TlCr2OsO8 in Cmmm, no. 65 by r2SCAN+U → number of electrons in occupied 6s states per Tl atom 0.8, occupied Tl 6s band center relative to the Fermi level -5.98 eV, number of electrons in occupied 6p states per Tl atom 0.6, occupied Tl 6p band center relative to the Fermi level -4.48 eV, number of electrons in occupied 3d states per Cr atom 4.0, occupied Cr 3d band center relative to the Fermi level -2.86 eV
Sr3MgSb2O9 in P-3m1, no. 164 by DFT-r2SCAN → number of electrons in occupied 5s states per Sb atom 0.6, band center ε_5s − E_VBM of occupied Sb states -8.20 eV, number of electrons in occupied 5p states per Sb atom 1.0, band center ε_5p − E_VBM of occupied Sb states -4.75 eV, number of electrons in occupied 2p states per O atom 5.2, band center ε_2p − E_VBM of occupied O states -2.17 eV
Fe3PtP4 in Pm, no. 6 by DFT-r2SCAN → number of electrons in occupied 3d states per Fe atom 7.1, occupied Fe 3d band center relative to the Fermi level -2.26 eV, number of electrons in occupied 5d states per Pt atom 8.6, occupied Pt 5d band center relative to the Fermi level -5.18 eV, number of electrons in occupied 3p states per P atom 3.5, occupied P 3p band center relative to the Fermi level -5.43 eV
Fr2SiCl6 in Fm-3m, no. 225 by r2SCAN+rVV10 → number of electrons in occupied 3p states per Si atom 2.0, number of electrons in occupied 3p states per Cl atom 5.5, band center ε_3p − E_VBM of occupied Cl states -1.47 eV